Formula  Theory  Result
Fd-3m Si(110) on I-43d Th3Sb4(110)  r²SCAN+rVV10 with HSE06 band edges  hole barrier from Si into Th3Sb4 -0.254 eV; electron barrier from Th3Sb4 into Si 0.727 eV
P63/mmc WB2(0001) on P63/mmc Ru(0001), fit 2  r²SCAN+rVV10  work of interfacial separation 5.88 J m-2; closest atomic contact across the interface 2.49 Å; contact potential difference V_CPD -0.251 eV
orthorhombic Sr3Sn2O7(100)/cubic Ge(100)  r²SCAN+rVV10 with HSE06 band edges  hole barrier from Sr3Sn2O7 into Ge -4.27 eV; electron barrier from Ge into Sr3Sn2O7 -0.811 eV
P21/c Ca3WO6(10-1) on Fd-3m ZnGa2O4(110)  r²SCAN+rVV10 with HSE06 band edges  hole barrier from Ca3WO6 into ZnGa2O4 -0.115 eV; electron barrier from ZnGa2O4 into Ca3WO6 0.0854 eV